formula, case, method, remark, ionisation energy (mean of both faces) [eV], electron affinity (mean of both faces) [eV], calculated band gap (counting any surface states) [eV]
"slab model of the tetragonal HfO₂ (001) surface (P42/nmc, free-standing, 2 cation layers)", "orientation given for a 3.6 × 3.6 × 5.2 Å bulk cell, each surface carrying 2 adsorbed H₂O per 25 Å²", one-shot HSE06 on r2SCAN+rVV10 orbitals and geometries, "not checked against measurements; the film left that phase as it relaxed, and what it became depends on the search; sensitive to the arrangement of H; the k-mesh can miss a band edge", 6.42, 0.71, 5.7